Within r2SCAN+rVV10, Cs2KNp3S8 (space group R3m) is found to have an electron occupation of the 5p subshell per cesium atom of 6.0, an occupied Cs 5p band center relative to the valence band maximum of -8.15 eV, an electron occupation of the 3p subshell per potassium atom of 6.0, an occupied K 3p band center relative to the valence band maximum of -13.96 eV, an electron occupation of the 6d subshell per neptunium atom of 2.3 and an electron occupation of the 5f subshell per neptunium atom of 3.9.